DFT results

Formula & Symmetry & Theory & Result \\
\hline
Cr-Ni-Pd compound CrNi$_3$Pd$_4$ & C2/m, monoclinic & r2SCAN meta-GGA & electron occupation of the 3d subshell per chromium atom 4.8; barycentre of the filled part of the Cr 3d band referenced to the Fermi energy -2.15 eV; electron occupation of the 3d subshell per nickel atom 8.7; barycentre of the filled part of the Ni 3d band referenced to the Fermi energy -1.90 eV; electron occupation of the 4d subshell per palladium atom 9.3; barycentre of the filled part of the Pd 4d band referenced to the Fermi energy -3.27 eV \\
rubidium magnesium bismuth arsenide Rb$_2$Mg$_2$BiAs & P4mm, tetragonal & r²SCAN+rVV10 & mean Bader atomic volume of rubidium 31.1 Å3; mean Bader atomic volume of magnesium 7.8 Å3; mean Bader atomic volume of bismuth 59.6 Å3; mean Bader atomic volume of arsenic 52.1 Å3 \\
silver gold germanide Ag$_3$Au$_4$Ge & I4/mmm, tetragonal & r2SCAN meta-GGA & CIELAB lightness L* 87; a* -2; CIELAB b* 5; C*$_{ab}$ 6 \\
Co$_3$V$_2$O$_8$ (cobalt orthovanadate) & Cmc2$_1$, orthorhombic & r²SCAN+U & elastic modulus c$_{11}$ 195 GPa; elastic modulus c$_{12}$ 86.1 GPa; elastic modulus c$_{13}$ 93.8 GPa; elastic modulus c$_{22}$ 228 GPa; elastic modulus c$_{23}$ 95.0 GPa; elastic modulus c$_{33}$ 214 GPa \\
Sc3CSeF & P21/m & r2SCAN meta-GGA & principal EFG component V$_{zz}$ at the C site 0.39 ×10²¹ V/m²; carbon electric field gradient (EFG) asymmetry parameter 0.48; principal EFG component V$_{zz}$ at the Se site 6.60 ×10²¹ V/m²; selenium electric field gradient (EFG) asymmetry parameter 0.22; principal EFG component V$_{zz}$ at the F site -2.63 ×10²¹ V/m²; fluorine electric field gradient (EFG) asymmetry parameter 0.17 \\
cesium chromium chloride Cs$_3$Cr$_2$Cl$_9$ & P6$_3$/mmc, hexagonal & r²SCAN+U+rVV10 & closest Cr–Cl contact distance 2.29 Å; closest Cs–Cl contact distance 3.56 Å \\
KEuMo$_2$O$_8$ (potassium europium double molybdate) & P$\bar{1}$, triclinic & r2SCAN meta-GGA & electron occupation of the 3p subshell per potassium atom 6.0; centroid of the occupied K 3p PDOS (E$_{VBM}$ = 0) -10.39 eV; electron occupation of the 5d subshell per europium atom 1.1; centroid of the occupied Eu 5d PDOS (E$_{VBM}$ = 0) -3.05 eV; electron occupation of the 4f subshell per europium atom 6.2; centroid of the occupied Eu 4f PDOS (E$_{VBM}$ = 0) -1.01 eV \\
sodium nickel oxide Na$_3$Ni$_5$O$_{10}$ & P$\bar{1}$, triclinic & r²SCAN+U & total magnetic moment per atom 0.00 Bohr magnetons per atom \\
neodymium platinum boride NdPt$_2$B & P6$_2$22, hexagonal & r2SCAN meta-GGA & electron occupation of the 5d subshell per neodymium atom 2.1; barycentre of the filled part of the Nd 5d band referenced to the Fermi energy -3.28 eV; electron occupation of the 5d subshell per platinum atom 8.9; barycentre of the filled part of the Pt 5d band referenced to the Fermi energy -3.86 eV; electron occupation of the 2p subshell per boron atom 2.5; barycentre of the filled part of the B 2p band referenced to the Fermi energy -4.45 eV \\
Sc$_6$InAs$_2$Te$_3$ & C2/m, monoclinic & r2SCAN meta-GGA & average Bader charge of Sc 1.58 e; average Bader charge of In -1.66 e; average Bader charge of As -1.86 e; average Bader charge of Te -1.36 e \\
sodium magnesium zinc antimonide Na$_2$MgZnSb$_2$ & Ibam, orthorhombic & r²SCAN+rVV10 & magnitude of the Mg quadrupole coupling constant 1.18 MHz; highest nuclear quadrupole resonance frequency of magnesium 0.332 MHz; principal EFG component V$_{zz}$ at the Zn site 1.15 ×10²¹ V/m²; zinc electric field gradient (EFG) asymmetry parameter 0.35; magnitude of the Zn quadrupole coupling constant 3.41 MHz; highest nuclear quadrupole resonance frequency of zinc 0.998 MHz \\
KCrP2Se2S5 & C2 & r²SCAN+rVV10 shifted to the HSE06 gap & 589 nm index of refraction with vibration direction nearly normal to (001) 2.42; RI at 589 nm (along b) 2.59; RI at 589 nm (vibration direction 5° from a) 2.64 \\
C14H12F3NO4 & P-1 & r²SCAN+rVV10 & cell volume per atom 9.7 Å^3/atom \\
sodium calcium molybdenum fluoride Na$_2$CaMoF$_8$ & Pmmm, orthorhombic & r²SCAN+U & hole effective density of states (Nv) at 300 K 2.5e+20 cm^-3; E(VB) − E(VB−1) in the spin channel of the valence-band maximum 0.16 eV; magnitude of the VBM offset between spin channels 0.60 eV \\
C11H7ClN4O & P-1 & r²SCAN+rVV10 & splitting of the top two valence bands 0.08 eV \\
Hf2Co3Ru & R-3m & r2SCAN meta-GGA & normalized volume derivative of the magnetic moment, (V/M)(dM/dV) 1.72; bulk modulus −V(∂P/∂V) 187 GPa \\